Simulation summary

TiTa<sub>3</sub>Al<sub>2</sub>C<sub>2</sub> (P3m1), nitrogen substituting for carbon (next to 6 Ta), 1 out of 8 / MACE-MPA-0 (machine-learned potential) / substitution energy -0.32 eV
fluorite-type CoSi2 (Fm-3m), Ge substituting for Si, 1 in 16 / GGA-PBE / substitution energy 0.73 eV
Ge<sub>3</sub>Sb<sub>2</sub>Se<sub>6</sub> (Cm), cadmium substituting for antimony (site 1 of 2), 1 out of 6 / r2SCAN+rVV10 / substitution energy -1.41 eV
YScIn<sub>2</sub>N<sub>4</sub> (R-3m), gallium substituting for scandium, 1 out of 4 / r2SCAN+SOC (remark: doubtful: it includes the strain energy of another functional's geometry) / substitution energy 4.64 eV
ordered Al<sub>0.75</sub>In<sub>0.25</sub> (I4/mmm), tin substituting for aluminum (site 2 of 2), 1 out of 24 / GGA-PBEsol / substitution energy 0.30 eV
In<sub>2</sub>AlP<sub>3</sub> (P3m1), arsenic substituting for phosphorus (next to 4 In), 1 out of 12 / PET-MAD-S 1.6 (machine-learned potential) / substitution energy 0.09 eV
vacancy-ordered double perovskite Rb<sub>2</sub>SnBr<sub>6</sub>, barium substituting for rubidium, 1 out of 8 / PET-MAD-S 1.6 (machine-learned potential) / substitution energy -2.31 eV
GaAs (P3m1), phosphorus substituting for arsenic, 1 out of 18 / LDA / substitution energy -0.16 eV
spinel Ge<sub>3</sub>N<sub>4</sub>, indium substituting for germanium (4-fold site), 1 out of 12 / GGA-PBEsol (remark: doubtful: it includes the strain energy of another functional's geometry) / substitution energy 2.13 eV
ordered Zn<sub>0.5</sub>Cd<sub>0.5</sub>Te (P-4m2), bismuth substituting for zinc, 1 out of 8 / PET-OMAD-S (machine-learned potential) / substitution energy 1.42 eV
Au1 Mg2 Sn2 Zn1 (No. 160), Mn incorporated on the Mg sublattice (MnMg) (4-fold site), 1 in every 8 substituted / PET-OMat-S (machine-learned potential) / substitution energy 0.85 eV
ordered Mg<sub>0.6</sub>Zn<sub>0.4</sub>O (Immm), gallium substituting for zinc, 1 out of 10 / PBEsol+D3 (remark: doubtful: it includes the strain energy of another functional's geometry) / substitution energy 1.03 eV
ScGaAlInO6 (R3), Zr substituting for Sc, 1 in 4 / r2SCAN+rVV10 / substitution energy 2.12 eV
YScSi2O7 (C2), Bi substituting for Si, 1 in 6 / r²SCAN / substitution energy 8.34 eV
ordered In<sub>0.75</sub>Ga<sub>0.25</sub>Se<sub>0.75</sub>S<sub>0.25</sub> (P3m1), mercury substituting for gallium, 1 out of 4 / PET-OMat-S (machine-learned potential) (remark: doubtful: it includes the strain energy of another functional's geometry) / substitution energy 0.94 eV
MnS (I-4m2), bismuth substituting for manganese, 1 out of 16 / r²SCAN / substitution energy 3.44 eV